Calculated properties

According to PBEsol, a neutral Si vacancy (site 2 of 3) in NbTi3Si3Ge (space group Pm) (32-atom cell) has a DOS within ~0.4 eV of E$_{F}$ of 0.667 states/eV per atom. At the HSE12 level, orthorhombic copper zinc germanium sulfide shows a theoretical maximum bandgap in the neighbourhood of the Fermi energy of 2.275 eV and a theoretical electronic gap between occupied and empty levels of 2.275 eV. Experimentally, Cu2ZnGeS4 (Pmn21) has a band gap of 2.1 eV (orthorhombic). At the r2SCAN level, Sc$_{6}$Zn$_{2}$CS (space group C2/m, monoclinic) shows a bulk modulus B of 82 GPa. According to TM, TaRuRhGa (space group I$\bar{4}$m2, tetragonal) has a DOS within ~0.2 eV of E$_{F}$ of 0.287 states/eV per atom and an average v$_{F}$ of 6.130 10⁵ m/s. According to LDA, a (1 0 0) slab of Zr$_{2}$Te (space group C2/m, monoclinic) (15.2-Å-thick slab) has a DOS within ~0.2 eV of E$_{F}$ of 0.968 states/eV per atom. At the HISS+SOC level, the (11-20) surface of ZrMo2SiC4 (space group P3m1) (3.4 Å film) (remark: doubtful) shows a theoretical E$_{g}$ of 0.2 eV. According to HISS, Mg substituting for In in Au3InBi2 (space group C2/m) (1 in 6) (remark: doubtful) has a DOS within ~0.4 eV of E$_{F}$ of 0.281 states/eV per atom. At the HSE06 level, a (1 1 0) slab of IrCo$_{2}$Ni$_{2}$Al$_{5}$ (space group P4mm, tetragonal) (4.1-Å-thick slab) (remark: doubtful) shows a DOS within ~0.2 eV of E$_{F}$ of 0.390 states/eV per atom. According to HISS, a (1 0 0) slab of SrAgTeF (space group P4/nmm, tetragonal) (8.6-Å-thick slab) has an IP of 3.9 eV. According to PBEsol, a Rh$_{Si}$ center (next to 4 Hf and 4 Si) in HfSi$_{2}$ (hafnium disilicide) (space group C2/c, monoclinic) (sublattice concentration 1/20) has a DOS within ~0.4 eV of E$_{F}$ of 0.284 states/eV per atom. According to r2SCAN, a v$_{Ba}^{0}$ center in BaAu$_{2}$GeSn (space group P4/nmm, tetragonal) (relative to the pure elements, supercell of 30 atoms) has a formation enthalpy of 3.9 eV. According to WC, a Se$_{O}$ center (site 1 of 3) in Ruddlesden–Popper Sr$_{3}$Ti$_{2}$O$_{7}$ (sublattice concentration 1/28) has a theoretical maximum bandgap in the neighbourhood of the Fermi energy of 1.380 eV and a theoretical electronic gap between occupied and empty levels of 1.380 eV. Experiment gives undoped Sr3Ti2O7 (layered perovskite, I4/mmm) a band gap of 3.2 eV.